The neutral V_As defect (site 1 of 4) in In2Al3PAs4 (#44) (30-atom supercell) was studied in r²SCAN, where its mean outward shift of the defect site's first shell of neighbours equals -0.145 Å and its largest shift of a host atom equals 0.794 Å.
The neutral V_Mo defect (site 3 of 4) in Mo4C3 (#160) (28-atom supercell) was studied in r²SCAN, where its mean outward shift of the defect site's first shell of neighbours equals -0.083 Å and its largest shift of a host atom equals 0.106 Å.
The neutral V_Se defect (site 1 of 2) in TiMoSeTe3 (#156) (36-atom supercell) was studied in r2SCAN+rVV10, where its mean outward shift of the defect site's first shell of neighbours equals 0.382 Å and its largest shift of a host atom equals 1.570 Å.
Within r²SCAN, a neutral Li vacancy in Li2MnI5 (Cm) (32-atom cell) is found to have a mean outward shift of the defect site's first shell of neighbours of -0.004 Å and a largest shift of a host atom of 0.256 Å.
The neutral Pt_La defect in La2Pt4ZnGa3 (#115) (30-atom supercell) was studied in r²SCAN, where its mean outward shift of the defect site's first shell of neighbours equals -0.021 Å and its largest shift of a host atom equals 0.212 Å.
The neutral V_Pb defect (site 3 of 4) in Pb8S4SeTe3 (#2) (32-atom supercell) was studied in r²SCAN, where its mean outward shift of the defect site's first shell of neighbours equals 0.109 Å and its largest shift of a host atom equals 0.300 Å.
Within r²SCAN, a neutral Rh vacancy (7-fold site) in La3Rh7Au2 (C2/m) (36-atom cell) is found to have a mean outward shift of the defect site's first shell of neighbours of -0.007 Å and a largest shift of a host atom of 0.192 Å.
The neutral P_Ni defect (next to 2 Ge and 2 P) in La2Ni4GeP3 (#99) (30-atom supercell) was studied in r²SCAN, where its mean outward shift of the defect site's first shell of neighbours equals 0.194 Å and its largest shift of a host atom equals 0.482 Å.
Within r²SCAN, a neutral Ge vacancy (site 4 of 10) in SnGe10Si (Cm) (36-atom cell) is found to have a mean outward shift of the defect site's first shell of neighbours of -0.154 Å and a largest shift of a host atom of 0.248 Å.
The neutral V_O defect (5-fold site) in MgSnO2 (#39) (32-atom supercell) was studied in r2SCAN+D3(BJ), where its mean outward shift of the defect site's first shell of neighbours equals 0.076 Å and its largest shift of a host atom equals 0.519 Å.
A neutral Ti-on-Ta antisite in Sr2TiTaO6 (Fm-3m) (40-atom cell) was studied in r²SCAN, where its mean outward shift of the defect site's first shell of neighbours equals 0.005 Å and its largest shift of a host atom equals 0.075 Å.
The neutral V_Ga defect (site 2 of 4) in La2Au3Ga5 (#115) (30-atom supercell) was studied in r²SCAN, where its mean outward shift of the defect site's first shell of neighbours equals -0.097 Å and its largest shift of a host atom equals 0.238 Å.
Within r²SCAN, a neutral Pd vacancy in Pd3TlH (Pm-3m) (40-atom cell) is found to have a mean outward shift of the defect site's first shell of neighbours of 0.105 Å and a largest shift of a host atom of 0.105 Å.
A neutral Se vacancy (site 4 of 5) in Hf2ZrSn2Se10 (P-3m1) (45-atom cell) was studied in r2SCAN+D3(BJ), where its mean outward shift of the defect site's first shell of neighbours equals 0.354 Å and its largest shift of a host atom equals 0.374 Å.
Within r²SCAN, the neutral V_Sn defect in Pt9Sn2Bi (#123) (24-atom supercell) is found to have a mean outward shift of the defect site's first shell of neighbours of -0.057 Å and a largest shift of a host atom of 0.186 Å.
Within r²SCAN, a neutral C vacancy (site 4 of 4) in HfTi5C3 (C2/m) (36-atom cell) is found to have a mean outward shift of the defect site's first shell of neighbours of 0.016 Å and a largest shift of a host atom of 0.115 Å.
Within r²SCAN, the neutral Li_Na defect in NaLi2InF6 (#146) (40-atom supercell) is found to have a mean outward shift of the defect site's first shell of neighbours of -0.116 Å and a largest shift of a host atom of 0.161 Å.
The neutral V_Hf defect in HfTaFe4 (#216) (24-atom supercell) was studied in r²SCAN, where its mean outward shift of the defect site's first shell of neighbours equals -0.061 Å and its largest shift of a host atom equals 0.202 Å.
Within r²SCAN, the neutral Sb_P defect (site 4 of 4) in Ga5P4Sb (#8) (30-atom supercell) is found to have a mean outward shift of the defect site's first shell of neighbours of 0.192 Å and a largest shift of a host atom of 0.208 Å.
The neutral V_Te defect (site 3 of 3) in Ti2Mo2S5Te3 (#156) (36-atom supercell) was studied in r2SCAN+rVV10, where its mean outward shift of the defect site's first shell of neighbours equals -0.008 Å and its largest shift of a host atom equals 0.066 Å.
Within r²SCAN, a neutral O vacancy in Rb2AsOF5 (I4mm) (36-atom cell) is found to have a mean outward shift of the defect site's first shell of neighbours of -0.221 Å and a largest shift of a host atom of 0.226 Å.
Within r²SCAN, a neutral Sr vacancy (site 2 of 2) in Sr3TaTi2O9 (P-3m1) (30-atom cell) is found to have a mean outward shift of the defect site's first shell of neighbours of 0.039 Å and a largest shift of a host atom of 0.158 Å.
Within PBEsol, the neutral Mo_Zr defect (site 1 of 3) in Zr3TiMoC5 (#8) (30-atom supercell) is found to have a mean outward shift of the defect site's first shell of neighbours of -0.078 Å and a largest shift of a host atom of 0.135 Å.
Within r²SCAN, the neutral V_As defect in Ga3P2As (#186) (36-atom supercell) is found to have a mean outward shift of the defect site's first shell of neighbours of -0.229 Å and a largest shift of a host atom of 0.395 Å.
Within r2SCAN+D3(BJ), a neutral Ta-on-Hf antisite in HfTaSSe3 (P3m1) (24-atom cell) is found to have a mean outward shift of the defect site's first shell of neighbours of -0.040 Å and a largest shift of a host atom of 0.044 Å.
Within r2SCAN+rVV10, the neutral Te_W defect in WMoSe3Te (#187) (48-atom supercell) is found to have a mean outward shift of the defect site's first shell of neighbours of 0.161 Å and a largest shift of a host atom of 0.226 Å.
Within HSE06, the neutral V_Se defect (site 3 of 4) in Pb7SnSe8 (#2) (32-atom supercell) is found to have a mean outward shift of the defect site's first shell of neighbours of -0.081 Å and a largest shift of a host atom of 0.114 Å.
Within r²SCAN, the neutral V_Te defect (next to 6 Sr) in Sr4CaTe5 (#139) (30-atom supercell) is found to have a mean outward shift of the defect site's first shell of neighbours of -0.048 Å and a largest shift of a host atom of 0.075 Å.
A neutral Sb vacancy (site 1 of 8) in In3GaAl4Sb8 (Pm) (32-atom cell) was studied in r²SCAN, where its mean outward shift of the defect site's first shell of neighbours equals -0.274 Å and its largest shift of a host atom equals 0.680 Å.
The neutral Cu_W defect (site 2 of 3) in W4IrCuAl10 (#123) (32-atom supercell) was studied in r²SCAN, where its mean outward shift of the defect site's first shell of neighbours equals -0.027 Å and its largest shift of a host atom equals 0.102 Å.
The neutral Au_Si defect in YAu2Al4Si (#129) (32-atom supercell) was studied in r²SCAN, where its mean outward shift of the defect site's first shell of neighbours equals 0.046 Å and its largest shift of a host atom equals 0.077 Å.
Within r²SCAN, the neutral V_Fe defect (site 2 of 4) in Fe15Pd (#221) (32-atom supercell) is found to have a mean outward shift of the defect site's first shell of neighbours of -0.101 Å and a largest shift of a host atom of 0.101 Å.